Computed values

Cu2AsBr (P3m1)
functional: PBEsol
electronic density of states near the Fermi level (within about 0.2 eV): 0.323 states/eV per atom
mean carrier speed at the Fermi energy: 5.423 10⁵ m/s

3R-molybdenum diselenide, two-dimensional crystal, 1L
functional: HSE06@PBE
VBM depth below vacuum: 5.41 eV